First-principles data

1. Hg2AsF6 in C2/m, r2SCAN structure, axes a < c < b: r2SCAN (remark: without dispersion, so weakly bound layers or chains may lie too far apart) product ρλ of resistivity and mean free path (constant mean free path, from the conductivity's mean over directions) 55.3 ×10⁻¹⁶ Ω m²
2. intermetallic CaAg in Cmcm, no. 63: RPBE (remark: not checked against measurements) product ρλ of resistivity and mean free path (constant mean free path, along a) 19.8 ×10⁻¹⁶ Ω m², product ρλ of resistivity and mean free path (constant mean free path, along b) 15.9 ×10⁻¹⁶ Ω m², product ρλ of resistivity and mean free path (constant mean free path, along c) 10.8 ×10⁻¹⁶ Ω m², product ρλ of resistivity and mean free path (constant mean free path, averaged over directions) 14.6 ×10⁻¹⁶ Ω m²
3. Ni3Sn in Pmmn, with the a axis shorter than b: r2SCAN+SOC (remark: not checked against measurements) product ρλ of resistivity and mean free path (constant mean free path, along a) 8.90 ×10⁻¹⁶ Ω m², product ρλ of resistivity and mean free path (constant mean free path, along b) 13.1 ×10⁻¹⁶ Ω m², product ρλ of resistivity and mean free path (constant mean free path, along c) 9.65 ×10⁻¹⁶ Ω m², product ρλ of resistivity and mean free path (constant mean free path, averaged over directions) 10.3 ×10⁻¹⁶ Ω m²
4. intermetallic La₇Pt₃ in P6₃mc, no. 186, relaxed using the r2SCAN functional: r2SCAN+SOC product ρλ of resistivity and mean free path (constant mean free path, along a) 46.8 ×10⁻¹⁶ Ω m², product ρλ of resistivity and mean free path (constant mean free path, along c) 28.0 ×10⁻¹⁶ Ω m², product ρλ of resistivity and mean free path (constant mean free path, from the conductivity's mean over directions) 38.2 ×10⁻¹⁶ Ω m²
5. intermetallic YPdZn in Pnma, no. 62, r2SCAN-optimized geometry with lattice parameters b < a < c: PBEsol product ρλ of resistivity and mean free path (constant mean free path, along a) 15.8 ×10⁻¹⁶ Ω m², product ρλ of resistivity and mean free path (constant mean free path, along b) 10.2 ×10⁻¹⁶ Ω m², product ρλ of resistivity and mean free path (constant mean free path, along c) 33.1 ×10⁻¹⁶ Ω m², product ρλ of resistivity and mean free path (constant mean free path, from the conductivity's mean over directions) 15.7 ×10⁻¹⁶ Ω m²
6. CrGa4 in Im-3m, r2SCAN structure: PBEsol product ρλ of resistivity and mean free path (constant mean free path) 117 ×10⁻¹⁶ Ω m²
7. LaPd2Si2 in I4/mmm: TASK (remark: not checked against measurements) product ρλ of resistivity and mean free path (constant mean free path, along a) 15.5 ×10⁻¹⁶ Ω m², product ρλ of resistivity and mean free path (constant mean free path, along c) 8.61 ×10⁻¹⁶ Ω m², product ρλ of resistivity and mean free path (constant mean free path, averaged over directions) 12.3 ×10⁻¹⁶ Ω m²
8. L12 Rh₃Nb, relaxed using the r2SCAN functional: r2SCAN+SOC product ρλ of resistivity and mean free path (constant mean free path) 9.53 ×10⁻¹⁶ Ω m²
9. intermetallic Cu₂HfIn in Fm3̄m, no. 225: HSE06 (remark: not checked against measurements) product ρλ of resistivity and mean free path (constant mean free path) 12.7 ×10⁻¹⁶ Ω m²
10. LuPd3 in Pm-3m, r2SCAN structure: PBEsol product ρλ of resistivity and mean free path (constant mean free path) 12.3 ×10⁻¹⁶ Ω m²
11. LuNiSi₂ (lutetium nickel silicide) in Cmcm, no. 63, r2SCAN-optimized geometry with lattice parameters a < c < b: r2SCAN+SOC product ρλ of resistivity and mean free path (constant mean free path, along a) 13.1 ×10⁻¹⁶ Ω m², product ρλ of resistivity and mean free path (constant mean free path, along b) 19.7 ×10⁻¹⁶ Ω m², product ρλ of resistivity and mean free path (constant mean free path, along c) 12.2 ×10⁻¹⁶ Ω m², product ρλ of resistivity and mean free path (constant mean free path, from the conductivity's mean over directions) 14.3 ×10⁻¹⁶ Ω m²
12. kingstonite (Rh₃S₄), r²SCAN geometry, c < a < b setting: r2SCAN product ρλ of resistivity and mean free path (constant mean free path, from the conductivity's mean over directions) 64.9 ×10⁻¹⁶ Ω m²
13. Zr₅CSb₃ in P6₃/mcm, no. 193, relaxed using the r2SCAN functional: LAK product ρλ of resistivity and mean free path (constant mean free path, along a) 34.5 ×10⁻¹⁶ Ω m², product ρλ of resistivity and mean free path (constant mean free path, along c) 18.4 ×10⁻¹⁶ Ω m², product ρλ of resistivity and mean free path (constant mean free path, from the conductivity's mean over directions) 26.7 ×10⁻¹⁶ Ω m²
14. PtCd in P4/mmm, r2SCAN structure: r2SCAN product ρλ of resistivity and mean free path (constant mean free path, along a) 12.6 ×10⁻¹⁶ Ω m², product ρλ of resistivity and mean free path (constant mean free path, along c) 9.32 ×10⁻¹⁶ Ω m², product ρλ of resistivity and mean free path (constant mean free path, from the conductivity's mean over directions) 11.3 ×10⁻¹⁶ Ω m²
15. BaOs₂P₂ (barium osmium phosphide) in I4/mmm, no. 139, relaxed using the r2SCAN functional: r2SCAN product ρλ of resistivity and mean free path (constant mean free path, along a) 18.7 ×10⁻¹⁶ Ω m², product ρλ of resistivity and mean free path (constant mean free path, along c) 48.0 ×10⁻¹⁶ Ω m², product ρλ of resistivity and mean free path (constant mean free path, from the conductivity's mean over directions) 23.4 ×10⁻¹⁶ Ω m²
16. intermetallic IrIn₂ in Fddd, no. 70, r²SCAN geometry, a < b < c setting: HSE06 product ρλ of resistivity and mean free path (constant mean free path, along a) 12.0 ×10⁻¹⁶ Ω m², product ρλ of resistivity and mean free path (constant mean free path, along b) 16.8 ×10⁻¹⁶ Ω m², product ρλ of resistivity and mean free path (constant mean free path, along c) 15.1 ×10⁻¹⁶ Ω m², product ρλ of resistivity and mean free path (constant mean free path, from the conductivity's mean over directions) 14.3 ×10⁻¹⁶ Ω m²
17. Ta₃Ge (tantalum germanide) in I4̄, no. 82, relaxed using the r2SCAN functional: PBEsol product ρλ of resistivity and mean free path (constant mean free path, along a) 31.4 ×10⁻¹⁶ Ω m², product ρλ of resistivity and mean free path (constant mean free path, along c) 42.9 ×10⁻¹⁶ Ω m², product ρλ of resistivity and mean free path (constant mean free path, from the conductivity's mean over directions) 34.5 ×10⁻¹⁶ Ω m²
18. intermetallic NbRh in Pmma, no. 51: HSE06 (remark: not checked against measurements; the lattice has imaginary phonons at 295 K in one or more functionals) product ρλ of resistivity and mean free path (constant mean free path, along a) 12.5 ×10⁻¹⁶ Ω m², product ρλ of resistivity and mean free path (constant mean free path, along b) 6.74 ×10⁻¹⁶ Ω m², product ρλ of resistivity and mean free path (constant mean free path, along c) 7.84 ×10⁻¹⁶ Ω m², product ρλ of resistivity and mean free path (constant mean free path, averaged over directions) 8.43 ×10⁻¹⁶ Ω m²
19. intermetallic LuCuSn in P6₃/mmc, no. 194, relaxed using the r2SCAN functional: r2SCAN product ρλ of resistivity and mean free path (constant mean free path, along a) 20.0 ×10⁻¹⁶ Ω m², product ρλ of resistivity and mean free path (constant mean free path, along c) 34.4 ×10⁻¹⁶ Ω m², product ρλ of resistivity and mean free path (constant mean free path, from the conductivity's mean over directions) 23.3 ×10⁻¹⁶ Ω m²
20. YCuAl in P-62m, r2SCAN structure: LAK product ρλ of resistivity and mean free path (constant mean free path, along a) 17.1 ×10⁻¹⁶ Ω m², product ρλ of resistivity and mean free path (constant mean free path, along c) 11.6 ×10⁻¹⁶ Ω m², product ρλ of resistivity and mean free path (constant mean free path, from the conductivity's mean over directions) 14.8 ×10⁻¹⁶ Ω m²
21. palladosilicide (palladium silicide): LAK (remark: not checked against measurements) product ρλ of resistivity and mean free path (constant mean free path, along a) 21.3 ×10⁻¹⁶ Ω m², product ρλ of resistivity and mean free path (constant mean free path, along c) 14.4 ×10⁻¹⁶ Ω m², product ρλ of resistivity and mean free path (constant mean free path, averaged over directions) 18.3 ×10⁻¹⁶ Ω m²
22. ZrCuSi₂ (zirconium copper silicide) in P4/nmm, no. 129, relaxed using the r2SCAN functional: LAK product ρλ of resistivity and mean free path (constant mean free path, along a) 13.2 ×10⁻¹⁶ Ω m², product ρλ of resistivity and mean free path (constant mean free path, along c) 22.6 ×10⁻¹⁶ Ω m², product ρλ of resistivity and mean free path (constant mean free path, from the conductivity's mean over directions) 15.3 ×10⁻¹⁶ Ω m²
23. Hf2Ni2Sn in P4/mbm: HSE06 (remark: not checked against measurements; the lattice has imaginary phonons at 295 K in one or more functionals) product ρλ of resistivity and mean free path (constant mean free path, along a) 47.7 ×10⁻¹⁶ Ω m², product ρλ of resistivity and mean free path (constant mean free path, along c) 8.00 ×10⁻¹⁶ Ω m², product ρλ of resistivity and mean free path (constant mean free path, averaged over directions) 18.0 ×10⁻¹⁶ Ω m²
24. NbNiB (niobium nickel boride) in Cmcm, no. 63, r²SCAN geometry, c < a < b setting: PBEsol product ρλ of resistivity and mean free path (constant mean free path, along a) 11.6 ×10⁻¹⁶ Ω m², product ρλ of resistivity and mean free path (constant mean free path, along b) 28.6 ×10⁻¹⁶ Ω m², product ρλ of resistivity and mean free path (constant mean free path, along c) 14.0 ×10⁻¹⁶ Ω m², product ρλ of resistivity and mean free path (constant mean free path, from the conductivity's mean over directions) 15.5 ×10⁻¹⁶ Ω m²
25. C54-titanium disilicide, a < b < c axis setting: TASK (remark: not checked against measurements) product ρλ of resistivity and mean free path (constant mean free path, along a) 10.8 ×10⁻¹⁶ Ω m², product ρλ of resistivity and mean free path (constant mean free path, along b) 12.0 ×10⁻¹⁶ Ω m², product ρλ of resistivity and mean free path (constant mean free path, along c) 14.0 ×10⁻¹⁶ Ω m², product ρλ of resistivity and mean free path (constant mean free path, averaged over directions) 12.2 ×10⁻¹⁶ Ω m²
26. intermetallic HfAu₃ in Pmmn, no. 59, r2SCAN-optimized geometry with lattice parameters a < c < b: HSE06 product ρλ of resistivity and mean free path (constant mean free path, along a) 16.8 ×10⁻¹⁶ Ω m², product ρλ of resistivity and mean free path (constant mean free path, along b) 9.70 ×10⁻¹⁶ Ω m², product ρλ of resistivity and mean free path (constant mean free path, along c) 23.5 ×10⁻¹⁶ Ω m², product ρλ of resistivity and mean free path (constant mean free path, from the conductivity's mean over directions) 14.6 ×10⁻¹⁶ Ω m²
27. V3PN in Cmcm, r2SCAN structure, axes a < c < b: LAK product ρλ of resistivity and mean free path (constant mean free path, along a) 10.0 ×10⁻¹⁶ Ω m², product ρλ of resistivity and mean free path (constant mean free path, along b) 18.2 ×10⁻¹⁶ Ω m², product ρλ of resistivity and mean free path (constant mean free path, along c) 10.6 ×10⁻¹⁶ Ω m², product ρλ of resistivity and mean free path (constant mean free path, from the conductivity's mean over directions) 12.0 ×10⁻¹⁶ Ω m²
28. intermetallic LaPtGa in Pnma, no. 62, r2SCAN-optimized geometry with lattice parameters b < a < c: r2SCAN product ρλ of resistivity and mean free path (constant mean free path, along a) 23.4 ×10⁻¹⁶ Ω m², product ρλ of resistivity and mean free path (constant mean free path, along b) 19.8 ×10⁻¹⁶ Ω m², product ρλ of resistivity and mean free path (constant mean free path, along c) 26.8 ×10⁻¹⁶ Ω m², product ρλ of resistivity and mean free path (constant mean free path, from the conductivity's mean over directions) 23.0 ×10⁻¹⁶ Ω m²
29. CaNiN (calcium nickel nitride) in P4₂/mmc, no. 131: r2SCAN (remark: not checked against measurements) product ρλ of resistivity and mean free path (constant mean free path, along a) 9.44 ×10⁻¹⁶ Ω m², product ρλ of resistivity and mean free path (constant mean free path, along c) 342 ×10⁻¹⁶ Ω m², product ρλ of resistivity and mean free path (constant mean free path, averaged over directions) 14.0 ×10⁻¹⁶ Ω m²
30. ZrCo₃B₂ (zirconium cobalt boride) in P6/mmm, no. 191: HSE06 (remark: not checked against measurements; the lattice has imaginary phonons at 295 K in one or more functionals; this method has a lower state, which isn't used) product ρλ of resistivity and mean free path (constant mean free path, along a) 28.5 ×10⁻¹⁶ Ω m², product ρλ of resistivity and mean free path (constant mean free path, along c) 6.16 ×10⁻¹⁶ Ω m², product ρλ of resistivity and mean free path (constant mean free path, averaged over directions) 12.9 ×10⁻¹⁶ Ω m²
31. intermetallic LuZn₃ in Pnma, no. 62, r2SCAN-optimized geometry with lattice parameters b < a < c: r2SCAN+SOC product ρλ of resistivity and mean free path (constant mean free path, along a) 15.8 ×10⁻¹⁶ Ω m², product ρλ of resistivity and mean free path (constant mean free path, along b) 12.7 ×10⁻¹⁶ Ω m², product ρλ of resistivity and mean free path (constant mean free path, along c) 25.3 ×10⁻¹⁶ Ω m², product ρλ of resistivity and mean free path (constant mean free path, from the conductivity's mean over directions) 16.5 ×10⁻¹⁶ Ω m²
32. anti-NiAs-type rhodium monoboride: TASK (remark: not checked against measurements) product ρλ of resistivity and mean free path (constant mean free path, along a) 22.1 ×10⁻¹⁶ Ω m², product ρλ of resistivity and mean free path (constant mean free path, along c) 13.5 ×10⁻¹⁶ Ω m², product ρλ of resistivity and mean free path (constant mean free path, averaged over directions) 18.3 ×10⁻¹⁶ Ω m²